Calculated properties

* Mg2ZrMoN4 (P2/m, no. 10): r²SCAN crystal density 5.712 g/cm3, average nearest-neighbor distance 2.173 Å, cell parameter a 5.357 Å, lattice parameter b 3.075 Å, lattice parameter c 5.449 Å, interaxial angle β in the conventional cell 109.1 deg
* Cr4PtPd2Ni3 (P4mm, no. 99): DFT-LDA (remark: not the ground state) density of electronic states g(E) within roughly 0.2 eV on either side of the Fermi level 1.245 states/eV per atom
* FePd3 (P4/mmm, no. 123): GGA-PBEsol crystal density 11.15 g/cm3, average nearest-neighbor distance 2.700 Å, cell parameter a 3.833 Å, lattice parameter c 3.803 Å, mean bond length between the Pd site and its 12 nearest neighbours 2.703 Å
* strontium hexafluorogermanate (R-3m, no. 166): GGA-PBEsol lowest q = 0 optical phonon frequency ν_opt (minus sign if imaginary) -69.03 1/cm